First-principles data

| Crystal | Symmetry | Case | Method | Remark | Result |
|---|---|---|---|---|---|
| Cd2Zn4SOTe4 | No. 5 | - | SevenNet-l3i5 (machine-learned potential) | - | atomic volume 26 Å3/atom |
| Ca2PdPtH8 | No. 12 | - | PET-OMAD-S (machine-learned potential) | doubtful: it relaxed to a cell whose proportions differ from the given one's by over 8% | v_t (polycrystal) 1.760 km/s; Debye temperature Θ_D from the average sound velocity 269.7 K |
| Ca2O2BrCl2 | No. 12 | - | HSE06 | - | formation energy -1.8 eV atom⁻¹ |
| BSiSbN4 | R3 | on the lattice of BSiPN4 | HSE06+BSE | - | binding energy of the first direct exciton 0.716 eV; energy of the first bright exciton 4.703 eV; n_BSE(589 nm) 1.985 |
| NaCuAl2Se4 | I-4 | - | PET-MAD-S 1.6+D3(BJ) (machine-learned potential) | without LO-TO splitting | highest phonon wavenumber at q = 0 (without LO–TO splitting) 369 cm-1 |
| GeSn3O8 | Pmmm | on the lattice of HfSn3O8 | PBE0 | - | theoretical direct gap E_g,dir 2.601 eV |
| Zr4BN3 | No. 221 | - | LDA | - | atomic volume 12 Å3/atom |
| ordered Cd0.75Zn0.25S0.5Te0.5 | No. 156 | at 3 GPa | PBEsol | doubtful: the gap is so narrow that the bands may be crossed or inverted | theoretical electronic band gap 0.1 eV |